DFT (LDA) run on ordered SnS0.5Se0.5 (space group Pmn2_1), at a pressure of 2 GPa (remark: without LO-TO splitting) finished: highest-frequency Γ mode without LO–TO splitting = 252 1/cm
PET-OMat-S (machine-learned potential) run on intermetallic TiNiAl2 (space group Pmc2_1) (remark: without LO-TO splitting) finished: highest-frequency Γ mode without LO–TO splitting = 402 1/cm